| compound | case | method | remark | dNN(P–B) [Å] | P–B stretching force constant for the nearest B atom [eV/Å²] | distance between P and its 2nd closest neighboring B atom [Å] | P–B stretching force constant for the 2nd nearest B atom [eV/Å²] | dNN(P–As) [Å] | P–As stretching force constant for the nearest As atom [eV/Å²] |
|---|---|---|---|---|---|---|---|---|---|
| c-BAs | Pᵢ, charge state -1 | DFT-HSE06 | from a small supercell, whose images affect the defect strongly | 1.87 | 14.6 | 1.91 | 12.1 | 2.09 | 20.8 |